bixbyite diindium trioxide in Ia-3, Na_In center, charge -1, spin 1/2, on the In site with 6 O at a mean 2.18 Å, about C1 symmetry, nucleus: In with 6 O at 2.13 to 2.25 Å, 2.22 Å from the atom with the most spin by HSE06 hybrid DFT (remark: this charge is never the stable one; the isotropic part lacks core polarization) → isotropic part of the ¹¹⁵In hyperfine interaction -71.5 MHz, ¹¹⁵In anisotropic HF coupling A_aniso (A∥ = A_iso + 2A_aniso) -2.50 MHz
InGaZnO4 in P2/m, vacancy of In, Ga and Zn ordered in rows, charge -1, spin 1, on the In site with 6 O at a mean 2.19 Å, about C2h symmetry, nucleus: In with 6 O at 2.09 to 2.26 Å, 2.23 Å from the atom with the most spin, mean of 4 alike by PBEsol on HSE06 geometries (remark: this charge is never the stable one; the isotropic part lacks core polarization) → isotropic part of the ¹¹⁵In hyperfine interaction -45.4 MHz, ¹¹⁵In anisotropic HF coupling A_aniso (A∥ = A_iso + 2A_aniso) -0.80 MHz